Computed values

Calculations on Zr₆FePb₂ in #189 with r2SCAN yield a total magnetic moment per atom of 0.00 Bohr magnetons per atom. With r²SCAN+rVV10, we obtain for ZrI₂ in #194 a total magnetic moment per atom of 0.00 Bohr magnetons per atom. Calculations on SrBiO2Cl in Cmcm with r²SCAN+D3 yield a total magnetic moment per atom of 0.00 Bohr magnetons per atom. Calculations on Lu₂Ge₂O₇ in #12 with r2SCAN yield a total magnetic moment per atom of 0.00 Bohr magnetons per atom. Calculations on FeGa₂Te₄ in #82 with r²SCAN+rVV10 yield a total magnetic moment per atom of 0.00 Bohr magnetons per atom. With r2SCAN, we obtain for K₂ZnO₂ in #139 a total magnetic moment per atom of 0.00 Bohr magnetons per atom. Calculations on MgGa₂Se₂S₂ in #166 with r²SCAN+rVV10 yield a total magnetic moment per atom of 0.00 Bohr magnetons per atom. Calculations on AuAlS₂ in #166 with r²SCAN+rVV10 yield a total magnetic moment per atom of 0.00 Bohr magnetons per atom. Calculations on (SCl₂)(Br₂) in #59 with r²SCAN+rVV10 yield a total magnetic moment per atom of 0.00 Bohr magnetons per atom. With r²SCAN+D4, we obtain for YPtN in #216 a total magnetic moment per atom of 0.00 Bohr magnetons per atom. Calculations on Ac₂HgCdIn₂Ga₄ in #115 with r2SCAN yield a total magnetic moment per atom of 0.00 Bohr magnetons per atom. Calculations on ZnGa₂GeO₆ in #146 with HSE06 yield a total magnetic moment per atom of 0.00 Bohr magnetons per atom. Calculations on K₂TiSe₂S in #15 with r²SCAN+rVV10 yield a total magnetic moment per atom of 0.00 Bohr magnetons per atom. With r2SCAN, we obtain for NaLi₄CuN₂ in #191 a total magnetic moment per atom of 0.00 Bohr magnetons per atom. With r2SCAN, we obtain for CaAlSnN₃ in #160 a total magnetic moment per atom of 0.00 Bohr magnetons per atom. With r2SCAN, we obtain for NiZrN in P4/nmm a total magnetic moment per atom of 0.00 Bohr magnetons per atom.